ZrMnAl [Amm2] by r2SCAN → electrons per atom (filled shells, Zr 4d) 3.2, band centre from the Fermi level (filled shells, Zr 4d) -1.70 eV, electrons per atom (filled shells, Mn 3d) 5.6, band centre from the Fermi level (filled shells, Mn 3d) -2.93 eV, electrons per atom (filled shells, Al 3p) 2.5, band centre from the Fermi level (filled shells, Al 3p) -3.01 eV
YIrSn3 [I4mm] by r2SCAN → electrons per atom (filled shells, Y 4d) 2.0, band centre from the Fermi level (filled shells, Y 4d) -2.55 eV, electrons per atom (filled shells, Ir 5d) 8.2, band centre from the Fermi level (filled shells, Ir 5d) -3.24 eV, electrons per atom (filled shells, Sn 5s) 1.4, band centre from the Fermi level (filled shells, Sn 5s) -7.87 eV
Fr2NbBr4Cl2 [I4/mmm] by r²SCAN+rVV10 → electrons per atom (filled shells, Nb 4d) 3.6, electrons per atom (filled shells, Br 4p) 5.5, band centre from the valence band top (filled shells, Br 4p) -2.88 eV, electrons per atom (filled shells, Cl 3p) 5.4, band centre from the valence band top (filled shells, Cl 3p) -3.96 eV
La8MgAl7O24 [Pm-3m] by r2SCAN → electrons per atom (filled shells, La 5d) 1.1, band centre from the Fermi level (filled shells, La 5d) -2.52 eV, electrons per atom (filled shells, La 4f) 0.2, band centre from the Fermi level (filled shells, La 4f) -1.53 eV, electrons per atom (filled shells, Al 3p) 0.6, band centre from the Fermi level (filled shells, Al 3p) -3.81 eV
AgZnGa [C2/m] by r2SCAN → electrons per atom (filled shells, Ag 4d) 9.8, band centre from the Fermi level (filled shells, Ag 4d) -5.32 eV, electrons per atom (filled shells, Zn 3d) 10, band centre from the Fermi level (filled shells, Zn 3d) -7.75 eV, electrons per atom (filled shells, Ga 4s) 1.5, band centre from the Fermi level (filled shells, Ga 4s) -6.08 eV
CoGeO3 (cobalt metagermanate) [R-3] by r²SCAN+U → electrons per atom (filled shells, Co 3d) 7.2, band centre from the valence band top (filled shells, Co 3d) -2.44 eV, electrons per atom (filled shells, Ge 4s) 0.6, band centre from the valence band top (filled shells, Ge 4s) -8.20 eV, electrons per atom (filled shells, Ge 4p) 0.9, band centre from the valence band top (filled shells, Ge 4p) -5.21 eV
Na2PbGeBr6 [R3] by r²SCAN+rVV10 → electrons per atom (filled shells, Br 4p) 5.5, band centre from the valence band top (filled shells, Br 4p) -2.32 eV
K3Fe(PO4)2 [P-3m1] by r²SCAN+U → electrons per atom (filled shells, K 3p) 6.0, band centre from the valence band top (filled shells, K 3p) -11.58 eV, electrons per atom (filled shells, Fe 3d) 5.6, band centre from the valence band top (filled shells, Fe 3d) -6.26 eV, electrons per atom (filled shells, P 3p) 1.1, band centre from the valence band top (filled shells, P 3p) -4.90 eV
C24H20Br2N2O4 [P-1] by r²SCAN+rVV10 → electrons per atom (filled shells, C 2p) 2.7, band centre from the valence band top (filled shells, C 2p) -4.56 eV, electrons per atom (filled shells, H 1s) 0.7, band centre from the valence band top (filled shells, H 1s) -5.26 eV, electrons per atom (filled shells, O 2p) 4.2, band centre from the valence band top (filled shells, O 2p) -4.14 eV
Ba3In8Bi3 [Immm] by r²SCAN+rVV10 → electrons per atom (filled shells, Bi 6s) 1.8, band centre from the Fermi level (filled shells, Bi 6s) -10.75 eV, electrons per atom (filled shells, Bi 6p) 3.4, band centre from the Fermi level (filled shells, Bi 6p) -2.62 eV
Pt4Cu7 [P-1] by r2SCAN → electrons per atom (filled shells, Pt 5d) 9.2, band centre from the Fermi level (filled shells, Pt 5d) -3.34 eV, electrons per atom (filled shells, Cu 3d) 9.8, band centre from the Fermi level (filled shells, Cu 3d) -2.61 eV
EuGaAl3 [I4mm] by r2SCAN → electrons per atom (filled shells, Ga 4p) 2.3, band centre from the Fermi level (filled shells, Ga 4p) -3.35 eV, electrons per atom (filled shells, Al 3p) 2.1, band centre from the Fermi level (filled shells, Al 3p) -3.69 eV
Ba6Au5Bi [Immm] by r2SCAN → electrons per atom (filled shells, Bi 6p) 4.8, band centre from the Fermi level (filled shells, Bi 6p) -1.74 eV
(NH4)2SrFe(CN)6 [P2_1/c] by r²SCAN+rVV10 → electrons per atom (filled shells, H 1s) 0.5, band centre from the valence band top (filled shells, H 1s) -8.47 eV
Ba2MgUSe5 [Cmc2_1] by r²SCAN+rVV10 → electrons per atom (filled shells, Ba 5p) 6.0, band centre from the valence band top (filled shells, Ba 5p) -13.02 eV, electrons per atom (filled shells, U 6d) 2.4, electrons per atom (filled shells, U 5f) 2.9, band centre from the valence band top (filled shells, U 5f) -0.95 eV, electrons per atom (filled shells, Se 4p) 5.0
CrPd6Te [P4/mmm] by r2SCAN → electrons per atom (filled shells, Cr 3d) 4.8, band centre from the Fermi level (filled shells, Cr 3d) -1.71 eV, electrons per atom (filled shells, Pd 4d) 9.3, band centre from the Fermi level (filled shells, Pd 4d) -2.71 eV, electrons per atom (filled shells, Te 5s) 1.8, band centre from the Fermi level (filled shells, Te 5s) -12.36 eV
RbPbLaBr6 [P-31c] by r²SCAN+rVV10 → electrons per atom (filled shells, La 4f) 0.2, band centre from the valence band top (filled shells, La 4f) -0.88 eV, electrons per atom (filled shells, Br 4p) 5.5, band centre from the valence band top (filled shells, Br 4p) -1.26 eV
Mg2NbPd3Sb3 [Cc] by r2SCAN → electrons per atom (filled shells, Sb 5p) 3.9, band centre from the valence band top (filled shells, Sb 5p) -3.48 eV
Ag9GaS6 [P1] by r2SCAN → electrons per atom (filled shells, Ag 4d) 9.8, band centre from the valence band top (filled shells, Ag 4d) -3.62 eV, electrons per atom (filled shells, Ga 4s) 0.9, band centre from the valence band top (filled shells, Ga 4s) -8.18 eV, electrons per atom (filled shells, Ga 4p) 1.8, electrons per atom (filled shells, S 3p) 4.9
C14H14O4 [P-1] by r²SCAN+rVV10 → electrons per atom (filled shells, C 2p) 2.7, band centre from the valence band top (filled shells, C 2p) -5.48 eV, electrons per atom (filled shells, H 1s) 0.6, band centre from the valence band top (filled shells, H 1s) -6.01 eV, electrons per atom (filled shells, O 2p) 4.5, band centre from the valence band top (filled shells, O 2p) -5.14 eV
Sr8Sb5S [I-4] by r²SCAN+rVV10 → electrons per atom (filled shells, Sb 5s) 1.8, band centre from the Fermi level (filled shells, Sb 5s) -7.96 eV, electrons per atom (filled shells, Sb 5p) 4.9, band centre from the Fermi level (filled shells, Sb 5p) -1.03 eV, electrons per atom (filled shells, S 3p) 5.4, band centre from the Fermi level (filled shells, S 3p) -2.67 eV
YAl2Ge2 [P-3m1] by r2SCAN → electrons per atom (filled shells, Y 4d) 2.1, band centre from the Fermi level (filled shells, Y 4d) -3.09 eV, electrons per atom (filled shells, Al 3p) 1.8, band centre from the Fermi level (filled shells, Al 3p) -5.27 eV, electrons per atom (filled shells, Ge 4s) 1.2, band centre from the Fermi level (filled shells, Ge 4s) -9.69 eV
YAu2Sb [I4/mmm] by r2SCAN → electrons per atom (filled shells, Sb 5p) 3.5, band centre from the Fermi level (filled shells, Sb 5p) -3.66 eV
Fe2Rh3Al [Cmmm] by r2SCAN → electrons per atom (filled shells, Fe 3d) 6.4, band centre from the Fermi level (filled shells, Fe 3d) -4.07 eV, electrons per atom (filled shells, Rh 4d) 8.4, band centre from the Fermi level (filled shells, Rh 4d) -3.38 eV, electrons per atom (filled shells, Al 3p) 2.3, band centre from the Fermi level (filled shells, Al 3p) -4.42 eV